We ran GGA-PBEsol on ullmannite-type IrSbSe and found that its median of the optical transition energies is 3.350 eV.
When Au<sub>3</sub>Rb<sub>2</sub>CsSbAs (space group Cm, monoclinic) is calculated with GGA-PBEsol, the median of the optical transition energies is 2.956 eV and the alloy formation enthalpy from the R-3m parent compounds CsRb<sub>2</sub>Au<sub>3</sub>Sb<sub>2</sub> and CsRb<sub>2</sub>Au<sub>3</sub>As<sub>2</sub> is 2.643 meV per atom.
When Ag<sub>3</sub>TeSe<sub>2</sub>SF (space group Cm, monoclinic) is calculated with M06-HF, the median of the optical transition energies is 11.39 eV.
When BiSbOS<sub>2</sub> (space group Cmc2<sub>1</sub>, orthorhombic) is calculated with GW (G₀W₀@r2SCAN), the median of the optical transition energies is 4.547 eV.
When AlCu<sub>2</sub>BS<sub>4</sub> (space group C2, monoclinic) is calculated with rMS-RPBEl, the median of the optical transition energies is 6.366 eV.
We ran GGA-PBEsol on SnBa<sub>4</sub>Te<sub>3</sub>S<sub>12</sub> (space group Pm, monoclinic) and found that its median of the optical transition energies is 3.804 eV.
When Ca<sub>3</sub>SeC<sub>3</sub> (space group P-6m2, hexagonal) is calculated with HSE, the median of the optical transition energies is 6.318 eV.
When B<sub>2</sub>AsP (space group P-4m2, tetragonal) is calculated with MGGAC, the median of the optical transition energies is 6.736 eV.